| Formula | Symmetry | Case | Theory | Remark | Result |
|---|---|---|---|---|---|
| GdSn2 | Cmcm | (010) surface, 8.1 Å film | v2-sregTM | - | density of states within about 0.2 eV of the Fermi level 0.677 states/eV per atom; spin polarisation near the Fermi level -27.81 %; largest spin moment on one atom 6.878 μB |
| rhombohedral PdNiCu₂ | R-3m, rhombohedral | (11-20) slab, 6.5 Å thick film | hybrid DFT (HSE06) | - | density of states within about 0.2 eV of the Fermi level 0.229 states/eV per atom; spin polarisation near the Fermi level -7.41 %; largest spin moment on one atom 1.100 μB |
| tetragonal La₂ScGe₂ | P4/mbm, tetragonal | - | hybrid DFT (HSE06) | - | density of states within about 0.2 eV of the Fermi level 0.568 states/eV per atom |
| tetragonal Ti₅NiGa₄ | P4/mmm, tetragonal | (110) slab, 3.9 Å thick film | r2SCAN+rVV10 | doubtful | density of states within about 0.2 eV of the Fermi level 0.509 states/eV per atom |
| tetragonal V₅Cr₃ | P4/mmm, tetragonal | (110) slab, 6.1 Å thick film | HSE12s | - | density of states within about 0.2 eV of the Fermi level 0.801 states/eV per atom |
| tetragonal Bi₂CuO₄ | I4/mmm, tetragonal | (100) slab, 3.9 Å thick film | HISS | - | density of states within about 0.2 eV of the Fermi level 0.121 states/eV per atom |
| MgLa₂P₂ | - | film with its surfaces parallel to the (100) planes, ~12 Å thick, indexed on the ordered crystal's axes, outermost La replaced by Y | DFT-PBEsol | - | density of states within about 0.2 eV of the Fermi level 0.542 states/eV per atom |
| orthorhombic Y₂PdAuAl₄ | Amm2, orthorhombic | (010) slab, 4.3 Å thick film | DFT (r2SCAN) | - | density of states within about 0.2 eV of the Fermi level 0.634 states/eV per atom |